## CrKP2S7 [C2], As(S) center (site 4 of 4), dopant: As, 14.3%
PBE results
cell parameter a: 8.713 angstrom
b lattice parameter: 9.780 angstrom
c: 6.666 angstrom
mean nearest-neighbor distance d_NN of the dopant site: 2.292 angstrom
per-atom volume change ΔV/V_0: 1.553 %

## Ga2AlN2P [Cm], Hg substituting for Ga (site 2 of 4), 12.5% Hg
r²SCAN results
cell parameter a: 17.67 angstrom
b lattice parameter: 3.380 angstrom
c: 5.719 angstrom
⟨d⟩ from the doped site to its 4 NNs: 2.310 angstrom
per-atom volume change ΔV/V_0: 2.352 %

## Ta2MoCo intermetallic [Fm-3m]
PBE results
cell parameter a: 6.313 angstrom
volumetric mass density: 13.64 g/cm³
⟨d_NN⟩: 2.734 angstrom
minimum interatomic distance: 2.734 angstrom

## In2Al3As5 (indium aluminum arsenide) [Cm], Se(As) center (site 2 of 3), 1 of 15 replaced
PBEsol results
cell parameter a: 7.155 angstrom
b lattice parameter: 20.78 angstrom
c: 4.116 angstrom
⟨d⟩ from the doped site to its 4 NNs: 2.645 angstrom
per-atom volume change ΔV/V_0: 0.799 %